- pristine Mo(110), surface Mo atom (bonded to 10 Mo, and to Ru of the adsorbate; level with the adsorbate-free surface's top heavy atom; one of 2 alike) beside intact adsorbed RuCp2, adsorbed at an areal density of 0.89/nm²: r²SCAN+rVV10 (remark: partly dissociated, with a bond stretched by over 18%) min. Mo-Mo bond distance 2.66 Å, Mo-Mo bond length (max) 3.28 Å, bond length between surface Mo and adsorbate Ru 2.43 Å